DFT results

With SOGGA, we obtain for Zr₂FeNi₉ intermetallic (P4/mmm) a magnetic moment of 0.40 μB/atom. With HSE06, we obtain for Be5Fe (F-43m) (-3% uniaxial strain along [001]) a magnetic moment of 0.38 μB/atom. Calculations on α-manganese sulphate (-3.6% biaxial strain in the (001) plane) with PBEsol+U yield a magnetic moment of 0.83 μB/atom. With LDA, we obtain for Co₂PtPd intermetallic (P4/nmm) a magnetic moment of 1.05 μB/atom.